Relaxed structures from a DFT study of a (100) superlattice of anatase TiO2 and HfO2; 3 and 1 cation planes in turn, stress-free

They can include metastable forms, forms that only their symmetry keeps from distorting, and reference structures, such as a clean host or a free molecule. Many lattices were held, and may come from another functional. Learned potentials proposed many of the starting structures, and made any amorphous part.

A crystal, started in the anatase structure (HfTi3O8), relaxed in PBEsol with the lattice free:
{"group": "P2_1/m", "cell": {"a": 7.614, "b": 3.834, "c": 9.857, "beta": 90.63}, "sites": [["Hf", "2e", 0.0057, 0.25, 0.3655], ["O", "2e", 0.0016, 0.25, 0.1551], ["O", "2e", 0.0288, 0.75, 0.4209], ["O", "2e", 0.2527, 0.25, 0.9195], ["O", "2e", 0.255, 0.75, 0.0808], ["O", "2e", 0.256, 0.75, 0.679], ["O", "2e", 0.2673, 0.25, 0.3194], ["O", "2e", 0.4931, 0.25, 0.5771], ["O", "2e", 0.4965, 0.75, 0.8399], ["Ti", "2e", 0.2497, 0.75, 0.8831], ["Ti", "2e", 0.2615, 0.25, 0.1177], ["Ti", "2e", 0.4952, 0.75, 0.6247]]}

A crystal, started in the anatase structure (HfTi3O8), relaxed in r2SCAN+rVV10 with the lattice free:
{"group": "P2_1/m", "cell": {"a": 7.62, "b": 3.842, "c": 9.827, "beta": 90.53}, "sites": [["Hf", "2e", 0.0048, 0.25, 0.3656], ["O", "2e", 0.0016, 0.25, 0.1545], ["O", "2e", 0.0236, 0.75, 0.4197], ["O", "2e", 0.2529, 0.25, 0.9189], ["O", "2e", 0.2551, 0.75, 0.0811], ["O", "2e", 0.2566, 0.75, 0.6783], ["O", "2e", 0.2661, 0.25, 0.3203], ["O", "2e", 0.4944, 0.25, 0.5777], ["O", "2e", 0.4971, 0.75, 0.8403], ["Ti", "2e", 0.2515, 0.75, 0.8828], ["Ti", "2e", 0.2596, 0.25, 0.1176], ["Ti", "2e", 0.496, 0.75, 0.6247]]}

A crystal, started in the anatase structure (HfTi3O8), relaxed in LDA with the lattice free:
{"group": "P2_1/m", "cell": {"a": 7.561, "b": 3.794, "c": 9.788, "beta": 90.93}, "sites": [["Hf", "2e", 0.008, 0.25, 0.3655], ["O", "2e", 0.003, 0.25, 0.1548], ["O", "2e", 0.0375, 0.75, 0.4224], ["O", "2e", 0.2518, 0.25, 0.9187], ["O", "2e", 0.254, 0.75, 0.6792], ["O", "2e", 0.256, 0.75, 0.0806], ["O", "2e", 0.2689, 0.25, 0.3187], ["O", "2e", 0.4903, 0.25, 0.5773], ["O", "2e", 0.4961, 0.75, 0.8393], ["Ti", "2e", 0.2528, 0.75, 0.8822], ["Ti", "2e", 0.258, 0.25, 0.1176], ["Ti", "2e", 0.4937, 0.75, 0.6253]]}
